Simulation summary

According to r²SCAN+rVV10, FeI2 (P-3m1, no. 164) has a net magnetic moment μ of 1.3 μ_B/atom.
At the DFT (PBEsol) level, a gallium-for-silicon substitution (Ga_{Si}) in LaCu2Si2 (I4/mmm, no. 139) (1 in 10) shows a substitution energy E_sub of 0.4 eV.
According to DFT (PBEsol), ordered Cd0.5Zn0.5O(100) surface (Pmn2_1, no. 31) (6.8 Å film) has an ionization potential of 5.9 eV.
At the DFT (PBEsol) level, CoCu (P6_3/mmc, no. 194) shows a lowest zone-center optical phonon frequency (negative if imaginary) of 88.78 cm-1.
According to DFT (PBEsol), neutral hydrogen in an interstitial position (H_{i}) in MoB4 (Immm, no. 71) (40-atom cell, B-rich) has an energy of formation of 1.2 eV.
According to hybrid DFT (HSE06), BaCaSr2Zr4O12 (Imm2) has a calculated band-gap energy of 5.1 eV.
At the DFT (PBEsol) level, neutral lithium in an interstitial position (Li_{i}) in BaPbTi2O6 (I4mm, no. 107) (30-atom cell, from the pure elements) shows an energy of formation of 0.0 eV.
According to hybrid DFT (HSE06), TiSiC2(11-20) surface (R3m, no. 160) (4.8 Å film) has a calculated minimum direct energy gap of 0.878 eV.
At the MACE-MPA-0 (machine-learned potential) level, CoFe(010) surface (Cmmm, no. 65) (4.0 Å film) shows an E_surf of 2.2 J m⁻².
At the DFT (PBE) level, a vanadium-for-tin substitution in kesterite-type Cu2ZnSnS4 (1 in 4) shows a calculated ε(lowest unoccupied) − ε(highest occupied) of 0.000 eV and a calculated max. energy gap near E_F of 0.270 eV.
At the HSEsol level, a nitrogen-for-carbon substitution (N_{C}) (site 3 of 5) in SiC (P3m1, no. 156) (1 in 20) (remark: doubtful) shows a total magnetization of the cell of 0.500 Bohr magnetons and a largest atomic spin magnetic moment of 0.007 Bohr magnetons.
At the PET-OMAD-S (machine-learned potential) level, a boron-for-germanium substitution (B_{Ge}) (next to 4 Ge) in SnGe2 (P3m1, no. 156) (1 in 16) shows a substitution energy E_sub of 1.3 eV.
According to DFT (PBEsol), InGaAlN3 (P2_1, no. 4) has a unit-cell parameter a of 5.662 Å, a length of lattice vector b of 5.274 Å, a lattice constant c of 5.667 Å, a volumetric mass density of 5.739 g/cm³, a ⟨d_NN⟩ of 1.944 Å and a conventional unit-cell parameter β of 119.9 deg.
At the PW91 level, a substitutional gallium atom (Ga_{C}) in C (Ia-3, no. 206) (1 in 32) (remark: doubtful: it includes the strain energy of another functional's geometry) shows a substitution energy E_sub of 6.8 eV.
At the PET-OMat-S (machine-learned potential) level, TaV (Pm-3m, no. 221) shows an alloy formation energy referenced to the Im-3m phases of vanadium and tantalum of 32.16 meV per atom.
According to DFT (PBE), NbMoN2(11-20) surface (P-6m2, no. 187) (8.9 Å film) has a ⟨d_NN⟩ of 2.100 Å, a distance between the top and bottom atomic planes of the slab of 7.376 Å and a minimum interatomic distance of 2.023 Å.